Simulation summary

Task: estimate the r2SCAN+rVV10 result for the short-circuited Cu/o-Hf0.5Zr0.5O2/Cu heterostructure (polar Pca2_1 phase, all layers (111)-oriented) (6 cation planes thick, ordered alloy, fcc Cu strained to fit the film, abrupt single-domain model, polarization counted from cubic fluorite, at the interface that the polarization points away from) (remark: not checked against measurements; the electrode is strained by up to 5.7%).
Answer: density of atomic contacts across the interface between film-side O and electrode-side Cu 8.8 per nm², min. contact length (film O to electrode Cu) 1.98 Å, mean interfacial bond length between film O and electrode Cu 2.08 Å, density of atomic contacts across the interface between film-side Hf and electrode-side Cu 15.5 per nm², min. contact length (film Hf to electrode Cu) 3.08 Å and mean interfacial bond length between film Hf and electrode Cu 3.38 Å